Calculations on In-site Sn (Sn_{In}) in trigonal Al1 Ga1 In1 P3 [P3m1, no. 156] (sublattice concentration 1/4) with PBEsol+D3 (remark: doubtful: it includes the strain energy of another functional's geometry) yield a substitution energy of 1.01 eV. Calculations on N-site C (C_{N}) (site 2 of 8) in monoclinic Ge5 N8 Si1 [Pm, no. 6] (sublattice concentration 1/16) with PBE (remark: doubtful: it includes the strain energy of another functional's geometry) yield a substitution energy of 2.36 eV. With PBE, we obtain for Li-site Na (Na_{Li}) (3-fold site) in rhombohedral Hf1 Li2 O6 W1 [R3, no. 146] (sublattice concentration 1/8) a substitution energy of 0.77 eV. Calculations on Ta substituting for Nb in AlB2-type NbB2 [P6/mmm] (under +1.2% of biaxial strain in the (0001) plane, 1 in 8) with TPSS (remark: doubtful: it includes the strain energy of another functional's geometry) yield a substitution energy of 0.09 eV. With optB88-vdW, we obtain for Al-site Ge (Ge_{Al}) in rhombohedral Al1 Ga1 O3 [R32, no. 155] (sublattice concentration 1/8) (remark: doubtful: it includes the strain energy of another functional's geometry) a substitution energy of 6.12 eV. Calculations on Pd-site Co (Co_{Pd}) (site 1 of 2) in orthorhombic Ge4 Ni4 Pd3 Si1 [Fmm2, no. 42] (sublattice concentration 1/6) with SCAN (remark: doubtful: it includes the strain energy of another functional's geometry) yield a substitution energy of 1.28 eV. Calculations on Si-site Al (Al_{Si}) (next to 1 Ge and 3 Si) in trigonal Ge1 Si3 [P3m1, no. 156] (sublattice concentration 1/27) with PBE (remark: doubtful: it includes the strain energy of another functional's geometry) yield a substitution energy of 0.53 eV. Calculations on Sn-site Cd (Cd_{Sn}) in zeta′-Au5Sn (sublattice concentration 1/4) with r2SCAN (remark: doubtful) yield a substitution energy of -0.37 eV. Calculations on Al-site Ge (Ge_{Al}) (site 2 of 3) in rhombohedral Al3 Ga1 O6 [R3, no. 146] (sublattice concentration 1/12) with PET-OMat-S (machine-learned potential) yield a substitution energy of 5.23 eV. Calculations on S-site Br (Br_{S}) (4-fold site) in Chevrel-phase lanthanum molybdenum sulfide (sublattice concentration 1/16) with PET-OMAD-S (machine-learned potential) yield a substitution energy of 0.93 eV. With r2SCAN, we obtain for W substituting for Hf in HfTi3Si4 [Pm] (1 in 4) (remark: doubtful: it includes the strain energy of another functional's geometry) a substitution energy of 1.73 eV. With SevenNet-0 (machine-learned potential), we obtain for S-site N (N_{S}) (next to 3 Mo) in trigonal Mo1 S2 Te2 W1 [P3m1, no. 156] (sublattice concentration 1/8) (remark: doubtful: it includes the strain energy of another functional's geometry) a substitution energy of 1.57 eV.